When the aqueous reaction HF + SiF3(SiH2OH) → SiF4 + SiH3(OH) (undissociated molecules at 1 mol/L in pure water, no explicit solvent) is calculated with LC-ωPBE-D3(BJ)/SMD//B3LYP-D4 (remark: checked against only a few measurements; the continuum hydrates HF too weakly), the Gibbs energy of reaction at 25 °C is -125.7 kJ/mol.
We ran PBEsol ΔSCF on r²SCAN+rVV10 geometries on a Si atom (in C3H9Si; bonded to 3 C, and to Pd of the surface) of reacted SiHMe3 (split into C3H9Si (on Pd) and H (on Pd)) on Pd(111) (clean surface) (coverage 0.95 per nm²) (remark: its lab check passed, but had no case like this; other products may be lower) and found that its core-level Si 2p3/2 binding energy (from the Fermi level, calibrated to one measured line) is 99.18 eV.
When the removal of one surface atom as SiF4(g) on α-quartz SiO2(0001) with 9.7 F per nm², after replacing 2.8 O per nm² by 2 F each (1.44 nm² cell) is calculated with HSE06//r²SCAN+rVV10 (remark: not checked against measurements; an upper bound), the removal energy (at the easiest site found, with any ligands taken from the surface) is 1.29 eV.
When potassium interstitial in amorphous HfO2 (charge +1, mean over cells) is calculated with RPA on r²SCAN's orbitals (remark: not checked against measurements; a learned potential made the glass; a lower path may be missing; may be too low, as a lower state was found; from 1 of 4 cells), the change from r2SCAN in the barrier to migrate 10 Å from its lowest site is 0.16 eV.
When the ligand transfer O* + COCl2 → O-COCl* + Cl*, which hands Cl to a top Ti atom (originally bonded to 5 O) on uncovered (110) surface of TiO2 in the rutile structure (1.15 nm² cell) is calculated with HSE06-D3(BJ)//r²SCAN+rVV10 (remark: not checked against measurements; sensitive to the slab's thickness), the adsorption energy before reaction (negative if bound) is -0.90 eV and the reaction energy (from the separated reactants to the product) is -2.41 eV.
We ran PBEsol on the band of the O-H stretch of weakly hydrogen-bonded OH bonded to Al (one mode per cell) at the reacting site after the step O-H* + SiMe3(NMe2) → O-SiMe3* + HNMe2 on AlN(10-10) with all Al on-top sites singly occupied by OH and all N on-top sites by H (0.9 nm² cell) (remark: the product may have lower forms) and found that its mean length of the stretching bonds is 0.974 Å.
When an In atom (bonded to 6 O; 3.34 Å from the defect) at an O vacancy (charge 0; the missing O was bonded to 4 In; nearest metals In at 2.0 Å, In at 2.0 Å, In at 2.5 Å, In at 2.6 Å and In at 3.3 Å) in non-crystalline In-Zn oxide of metal composition In:Zn = 2:1 is calculated with r2SCAN (remark: such values missed their lab check, which had only other elements; a learned potential made the glass; it may ionize in a larger cell; includes a lasting rearrangement of the glass), the quadrupole coupling C_Q of ¹¹⁵In is 201 MHz and the field-gradient asymmetry η is 0.27.
When the equilibrium between [Pb(H2O)6]²⁺ + C10H12N2O8⁴⁻ and [Pb(C10H12N2O8)]²⁻ + 6 H2O in water (ligand, in any protonation state: ethylenediaminetetraacetate) is calculated with r²SCAN-D4/SMD//B3LYP-D4 with no outer waters (remark: the same calculation in ωB97M-V/SMD missed its lab check; the method's mean absolute error on like measurements is 10.1 log units), the log10 of the binding constant at 25 °C is 40.3.